[LDA] WRu3 [P63/mmc], (0001) surface, 8.6 Å film (remark: doubtful: it includes the strain energy of another functional's geometry): E_surf = 3.11 J/m^2